DFT results

r2SCAN meta-GGA gives Re on the Mg site (ReMg) in B4 MgSe (on 1 of 36 sublattice sites) (remark: doubtful: two programs disagree under PBEsol) a net spin moment of the cell of 1 μB and a largest spin moment on one atom of 0.582 μB. DFT (PBEsol) predicts that Mg on the vanadium site (Mg_V) in α-V₂O₅ (space group No. 59) (on 1 of 8 sublattice sites) (remark: doubtful: the cell's symmetry or starting geometry may have kept it from a lower structure) has a substitution energy of 6.3 eV. optB86b-vdW predicts that Pt on the Bi site (PtBi) in rhombohedral BiAlO₃ (on 1 of 8 sublattice sites) (remark: doubtful: it includes the strain energy of another functional's geometry) has a substitution energy of 4.3 eV. optB86b-vdW predicts that RuPdSb (space group No. 216) has a volume of 19 Å³/atom. DFT (PBEsol) gives DyAl₂Si₂(101̄1) (space group No. 164) (12.6 Å slab) (remark: not the ground state) a mean distance to the nearest neighbour of 2.545 Å, a distance between the film's outermost nuclei of 10.61 Å and a shortest distance between two atoms of 2.410 Å. DFT (PBEsol) gives the (11-20) surface of Li2CaAg2P2 (space group R-3m) (10.6 Å film) an ionization potential of 4.2 eV. r2SCAN meta-GGA predicts that Pb substituting for Mn in rock-salt MnN (space group Fm-3m) (1 in 16) (remark: not the ground state) has a substitution energy of 5.3 eV. HISS gives Hf₃Zr₃TaN₈ (space group No. 166) a density of states within about 0.4 eV of the Fermi level of 0.223 states/eV per atom. r2SCAN+D3(BJ) gives the neutral Ta vacancy (VTa) (site 2 of 3) in Ta₁₀Ga₆C (space group No. 162) (34-atom supercell, elemental reference states) a formation energy of 2.0 eV. PBEsol+SOC gives Co substituting for Fe in CsFeF4 (space group Pbcm) (25% Co) (remark: not the ground state; doubtful: the moment doesn't fit the electron count, so bands are partly filled on this k-mesh) a net spin moment of the cell of 18.58 μB, a largest spin moment on one atom of 4.125 μB and a largest orbital moment on one atom, in size of 0.149 μB. r2SCAN meta-GGA gives covellite CuS (space group No. 194) a density of states within about 0.4 eV of the Fermi level of 0.325 states/eV per atom. r2SCAN meta-GGA predicts that a neutral Al-on-Ir antisite (11-fold site) in Ir3Al4 (space group R-3m) (28-atom cell) has a density of states within about 0.4 eV of the Fermi level of 0.269 states/eV per atom.